First-principles data

rhombohedral F6 Hg1 Pt1 (R-3) was studied in DFT (r2SCAN) (remark: doubtful), where its m_h* (harmonic average over directions) equals 3.061 mₑ.

C4H9NO4Se (Pc) (at 1 GPa) was studied in r²SCAN+D3(BJ), where its m_h* (harmonic average over directions) equals 1.905 mₑ.

Within DFT (PBEsol), orthorhombic Cd1 Pb2 S2 Se1 (Imm2) ([001], [100] shear strain component = +1.5%) is found to have a m_h* (harmonic average over directions) of 0.212 mₑ, an E_strain of 0.622 meV per atom and a shear stress of 0.540 GPa.

KAlO2 (Pbca) (+0.8% biaxial strain in the (001) plane) was studied in r²SCAN+rVV10 (remark: doubtful), where its m_h* (harmonic average over directions) equals 4.208 mₑ.

triclinic C8H7BrO2 (P-1) was studied in r²SCAN+D3(BJ) (remark: doubtful), where its m_h* (harmonic average over directions) equals 3.416 mₑ.

Within MS1, Rb3TaTe4 (I-43m) (+3.6% biaxial strain in the (001) plane, other dimensions held) is found to have a m_h* (harmonic average over directions) of 1.038 mₑ, an E_strain of 8.722 meV per atom and an average in-plane normal stress (+ tensile, − compressive) of 0.814 GPa.

Within DFT (PBEsol), tetragonal O8 Ti1 Zr3 (I-42m) (+1.6% biaxial strain in (001), no Poisson relaxation) (remark: doubtful) is found to have a m_h* (harmonic average over directions) of 1.689 mₑ.

Within TASK, trigonal Fr2 H6 Zr1 (P-3m1) is found to have a m_h* (harmonic average over directions) of 1.294 mₑ.

Within WC, monoclinic In1 Lu1 N4 Sc2 (P2/m) is found to have a m_h* (harmonic average over directions) of 0.351 mₑ.

trigonal Ag1 O2 Sc1 (P3m1) was studied in MS-PBEl (remark: doubtful), where its m_h* (harmonic average over directions) equals 5.156 mₑ.

Within TASK, C16H10CdN4O2 (P-1) is found to have a m_h* (harmonic average over directions) of 2.637 mₑ.

Within hybrid DFT (HSE06), tetragonal Cl3 Rb1 Sr1 (P4/mbm) (remark: doubtful) is found to have a m_h* (harmonic average over directions) of 1.745 mₑ.

triclinic C6H2B2Cl2S4 (P-1) was studied in r²SCAN+D4, where its m_h* (harmonic average over directions) equals 1.185 mₑ.

hexagonal S2 Zr1 (P63mc) ((0001)-plane biaxial strain: -0.5%) was studied in DFT-LDA, where its m_h* (harmonic average over directions) equals 0.352 mₑ.

Within PBEsol+D3(BJ), monoclinic As1 F1 O1 (P21) ((010)-plane biaxial strain: +0.5%) is found to have a m_h* (harmonic average over directions) of 1.869 mₑ.

trigonal Al2 La1 Lu1 O6 (P-3m1) was studied in WC, where its m_h* (harmonic average over directions) equals 1.908 mₑ.

Within DFT-LDA, monoclinic Br6 Hg3 Se2 Zr1 (P21/c) is found to have a m_h* (harmonic average over directions) of 2.275 mₑ.

Within rVV10, face-centered cubic Rn is found to have a m_h* (harmonic average over directions) of 0.836 mₑ, a Voigt–Reuss–Hill shear modulus of 3.24 GPa, a VRH Young's modulus of 8.35 GPa, an elastic stiffness c11 of 9.02 GPa and an elastic stiffness c12 of 5.46 GPa.

triclinic C11H12FIN4O3 (P1) (at p = 1 GPa) was studied in r²SCAN+D3(BJ), where its m_h* (harmonic average over directions) equals 2.085 mₑ.

triclinic C6H6N2O2Te (P-1) (at p = 2 GPa) was studied in r²SCAN+D3(BJ) (remark: doubtful), where its m_h* (harmonic average over directions) equals 1.788 mₑ.

tetragonal K1 Sb1 Sr1 (P4/nmm) was studied in DFT (r2SCAN) (remark: doubtful), where its m_h* (harmonic average over directions) equals 1.029 mₑ.

fcc Ar (Fm-3m) (at p = 2 GPa) was studied in rMGGAC, where its m_h* (harmonic average over directions) equals 2.160 mₑ.

monoclinic Cd2 O8 Sn3 (C2/m) was studied in DFT (r2SCAN) (remark: doubtful), where its m_h* (harmonic average over directions) equals 2.939 mₑ.

Within DFT (PBEsol), monoclinic Cs1 K1 Li1 Sb1 (P21/m) (constrained to the CsRbLiSb lattice) (remark: doubtful) is found to have a m_h* (harmonic average over directions) of 2.141 mₑ.